BaCdPd (#129) was studied in DFT (PBEsol), where its formation energy from the elements equals -0.44 eV/atom.

Within r2SCAN+rVV10, the (110) surface of H4Li2O6Te (#12) is found to have a γ_surf of 0.54 J m-2.

Within r2SCAN+rVV10, the (10-11) surface of GePt4 (#156) (remark: perhaps lowered by a distortion) is found to have a γ_surf of 1.19 J m-2.

Within r2SCAN+rVV10, Ca3MgS4 (#221) is found to have a cell volume per atom of 21.6 Å^3/atom.

Within r2SCAN meta-GGA, the (01-18) surface of NiSi3 (#166) (NM calculation) is found to have an electron work function of 4.65 eV.

Within r2SCAN+rVV10, CdF6Mg2 (#60) is found to have a cell volume per atom of 11.6 Å^3/atom.

Within r2SCAN meta-GGA, O19ScV7 (#148) is found to have an ε_elec from r2SCAN of 2.79.

Within DFT (PBEsol), Ba2HfO6Os (#225) is found to have a highest magnetic moment on any atom of 0.91 μB, a J_s of 0.17 T, an abs(P(E_F)) of 87 % and an energetic preference for ferromagnetism over the lowest-lying alternative ordering of 20 meV per magnetic atom.

Within r2SCAN meta-GGA, Rh2V (#71) is found to have a calculated density of 10.49 g/cm^3, an energy above the lowest-energy combination of other phases of 116 meV atom⁻¹, an atomization energy per atom of 5.48 eV/atom and a Fermi-level density of states of 1.11 per eV per atom.

As in dilute solid solution in FeNiSi2 (#4) was studied in r2SCAN meta-GGA, where its solution enthalpy ΔH_sol of arsenic equals 1.08 eV, its solution enthalpy ΔH_sol of As at the solid solubility limit equals 1.21 eV, its volume change per As solute atom equals 2.9 Å^3 and its heat of solution at saturation minus that from the element equals 0.13 eV.

Within r2SCAN meta-GGA, the (011) surface of Bi12O28ReRhTa2 (#1) is found to have a γ_surf of 0.51 J m-2.

strontium hexafluorotitanate (#132) was studied in HSE06 hybrid DFT, where its calculated band gap equals 6.91 eV.